{"formula": "B1 C1 Ni4", "sg": "P4/mmm", "xc": "vdW-DF-cx", "density of states within about 0.2 eV of the Fermi level [states/eV per atom]": 0.262}
{"formula": "O6 Si2 Ti1", "sg": "P-31m", "xc": "HISS", "calculated band gap [eV]": 4.7}
{"formula": "R-niobium pentoxide", "sg": "C2/m", "case": "strained +5.4% in shear between [010] and [001]", "xc": "SevenNet-l3i5 (machine-learned potential)", "energy relative to the unstrained cell [meV/atom]": 5.780, "shear stress [GPa]": 2.337}
{"formula": "La2 Pt1", "sg": "I4/mcm", "xc": "PBEsol", "volume [Å³/atom]": 28}
{"formula": "ordered HgS0.6Te0.4", "sg": "R3m", "xc": "Stillinger-Weber (force field)", "elastic constant C44 [GPa]": 16.81, "Poisson's ratio (Hill average)": 0.359, "longitudinal speed of sound in a polycrystal [km/s]": 3.064, "transverse speed of sound in a polycrystal [km/s]": 1.436, "elastic Debye temperature [K]": 158.2}
{"formula": "Al4 Cu1 Rh3", "sg": "P4/mmm", "xc": "MACE-MPA-0 (machine-learned potential)", "remark": "without LO-TO splitting", "top optical phonon [cm-1]": 349}
{"formula": "Ru3 Sc2 Ta1", "sg": "P4/mmm", "case": "with the lattice vectors of TaTi2Ru3", "xc": "r2SCAN", "density of states within about 0.2 eV of the Fermi level [states/eV per atom]": 0.266}
{"formula": "InGaB2N4", "sg": "I-42m", "xc": "PBEsol", "lowest optical phonon at the zone centre (negative if imaginary) [cm⁻¹]": 204.8, "mean electronic relative permittivity": 6.325, "mean lattice thermal conductivity at 300 K [W/(m K)]": 37.61, "lattice thermal conductivity across the c axis at 300 K [W/(m K)]": 37.92, "lattice thermal conductivity along the c axis at 300 K [W/(m K)]": 36.97, "mean lattice thermal conductivity at 300 K with a single isotope of each element [W/(m K)]": 38.31}